NbWS₂Se₂ [P-6m2, no. 187], -1% biaxial strain in the (0001) plane / optB88-vdW / theoretical band gap: 0.00 eV
HfNbTi₂O₈ [Pmmm, no. 47] / SevenNet-0 (machine-learned potential) / volume: 11.6 Å³/atom
Ruddlesden-Popper La₂CoO₄ [I4/mmm, no. 139], +2% uniaxial strain along [100] / GGA-PBE (remark: doubtful) / magnetic moment: 0.31 μB/atom
InBN2 [P3m1], on the lattice of GaBN2 / GGA-PBEsol / lowest optical phonon at the zone centre (negative if imaginary): 149.0 cm⁻¹ / mean electronic relative permittivity: 6.836 / long-wavelength refractive index (mean over directions): 2.615
Zn4S2SeTe [P1], P1 order with 58% unlike pairs / r²SCAN (remark: doubtful: it includes the strain energy of another functional's geometry) / energy relative to the Cm order: 6.232 meV/atom
In2Sb2AlP5 [Cm] / GGA-PBEsol / volume: 24.6 Å³/atom
SnHgSe2, sheet / r²SCAN / lattice constant a: 3.960 Å / lattice constant b: 11.22 Å / mean distance to the nearest neighbour: 2.612 Å / height between the outermost atoms: 3.485 Å
ZnSnO₂ [P4mm, no. 99], at 1 GPa / PBE+D3(BJ) / theoretical band gap: 1.24 eV
HfSe₂, free-standing 2D crystal / r²SCAN / lowest optical phonon at the zone centre (negative if imaginary): 101.5 cm⁻¹
Mg₂CdPAs [P3m1, no. 156], -1.2% biaxial strain in the (0001) plane / GGA-PBE / volume: 20.9 Å³/atom
ordered Hf₀.₅Zr₀.₅O₂ [P4/mmm, no. 123] / GGA-PBEsol (remark: doubtful) / hole mass (harmonic mean over directions): 0.781 m_e
MnNiV2O7 [C2] / HSE (remark: not the ground state) / magnetic moment: 0.64 μB/atom
ScIn₂AlO₆ [Cm, no. 8], +1% biaxial strain in the (010) plane / DFT-LDA (remark: doubtful) / hole mass (harmonic mean over directions): 2.799 m_e
CsRbO [F-43m, no. 216] / GGA-PBEsol / hole mass (harmonic mean over directions): 2.331 m_e / shear modulus (Hill average): 6.22 GPa / Young's modulus (Hill average): 17.31 GPa / elastic constant C11: 64.86 GPa / elastic constant C12: 7.25 GPa
Rb2NaBiF6 [P4/mmm], on the lattice of Cs2NaBiF6 / GGA-PBEsol (remark: without LO-TO splitting) / highest zone-center phonon: 421 cm-1
Cd3Ga2O6 [R3m], -1.5% uniaxial strain along [11-20] / GGA-PBEsol / volume: 13.2 Å³/atom
Ba₂TiMnO₆ [P4/mmm, no. 123] / RPBE (remark: not the ground state) / volume: 13.1 Å³/atom
Cd3HgZnTe5 [Cm] / GGA-PBEsol / hole mass (harmonic mean over directions): 0.093 m_e / shear modulus (Hill average): 15.62 GPa / Young's modulus (Hill average): 41.79 GPa / Poisson's ratio (Hill average): 0.338 / longitudinal speed of sound in a polycrystal: 3.187 km/s
xifengite (Fe₅Si₃), -2.4% biaxial strain in the (0001) plane / DFT-LDA / magnetic moment: 0.89 μB/atom [measured: unstrained Fe5Si3 (D8_8 (Mn5Si3 type), P63/mcm): saturation moment per atom = 0.606 μB (0 K)]
NbNi₉Ga₂ [P4/mmm, no. 123], +2% biaxial strain in the (001) plane / GGA-PBEsol / lattice constant a: 3.648 Å / lattice constant c: 10.30 Å / density: 9.215 g/cm³ / mean distance to the nearest neighbour: 2.491 Å / shortest distance from Nb to its first shell of neighbours: 2.537 Å / longest distance from Nb to its first shell of neighbours: 2.579 Å
PdCoOSe [R3m, no. 160] / GGA-PBEsol / density of states within about 0.2 eV of the Fermi level: 0.715 states/eV per atom / mean Fermi velocity: 2.005 10⁵ m/s / shear modulus (Hill average): 34.57 GPa / Young's modulus (Hill average): 95.97 GPa / elastic constant C11: 155.8 GPa / elastic constant C12: 101.3 GPa
Sn4S3Se4Te [P3m1] / rev-vdW-DF2 / density of states within about 0.4 eV of the Fermi level: 0.450 states/eV per atom
K₃TaNb₂O₉ [Cm, no. 8] / r²SCAN (remark: doubtful) / hole mass (harmonic mean over directions): 1.566 m_e
TaSiC2 [P3m1] / r2SCAN+SOC (remark: doubtful: it includes the strain energy of another functional's geometry) / formation energy: -0.15 eV/atom